Computed values

Formula & Space group & Case & Method & Result \\
\hline
LiYAlPN$_4$ & I$\bar{4}$, No. 82 & - & r2SCAN+U ΔSCF, scaled to measurement & position of the lowest-energy 4f-5d absorption band of trivalent cerium 2.66 eV; Ce³⁺ 5d → 4f emission band position 2.48 eV \\
CsCl-type ScPt & - & - & r²SCAN & G-modulus 43.1 GPa; modulus of elasticity 118 GPa \\
barium niobium oxide BaNb$_8$O$_{14}$ & Pbam, No. 55 & - & HSE06 & theoretical minimum direct band gap 0.86 eV \\
Nb$_5$Se$_2$S$_2$ & P4$_2$/n, No. 86 & - & r²SCAN & volume 18.1 Å3/atom \\
Zn2AlSbTe2 & Cc & - & r2SCAN+rVV10 & net magnetization 0.00 μB/atom \\
LuNi$_4$Sn intermetallic & F$\bar{4}$3m, No. 216 & - & r²SCAN & E$_{hull}$ (compound itself excluded from the hull) 8 meV atom⁻¹; D(E$_F$) 0.69 per eV per atom \\
Si$_6$N$_7$ & P6/m, No. 175 & - & r²SCAN & density 2.39 g/cc; E$_{hull}$ (compound itself excluded from the hull) 197 meV atom⁻¹; atomization energy per atom 5.74 eV/atom \\
lithium strontium zinc arsenide LiSr$_2$Zn$_2$As$_3$ & P6$_3$/mmc, No. 194 & (0001) surface plane & r2SCAN+rVV10 & IP 4.73 eV \\